* Al$_{5}$As$_{25}$B$_{5}$Ga$_{14}$Si (Cm, No. 8): DFT (PBEsol) computed largest energy gap near the Fermi level 0.593 eV, computed ε(lowest unoccupied) − ε(highest occupied) 0.000 eV
* Ta$_{4}$V$_{9}$ (R$\bar{3}$m, No. 166), manganese replacing vanadium (6-fold site), 1 in 36: r2SCAN meta-GGA mean density of states in a window of roughly ±0.4 eV centred on E$_{F}$ 1.058 states/eV per atom